First-principles data

Calculations on the band of the O-H stretch of hydrogen-bonded OH bonded to Si (one mode per cell) at the reacting site after the step O-SiMe3* + AlMe2(OiPr) → O-AlMe(OiPr)* + SiMe4 (earlier: SiMe3(NMe2) binds at O-H and loses NMe2 as HNMe2) on alpha-cristobalite SiO₂ (101) surface carrying 4.9 × 10¹⁴ single silanols/cm² (1.6 nm² supercell) with r2SCAN+rVV10 (remark: such values missed their lab check in r2SCAN+rVV10; the product may have lower forms; rough for a hydrogen-bonded group) yield a ν_anh (Morse estimate) of 2530 cm^-1.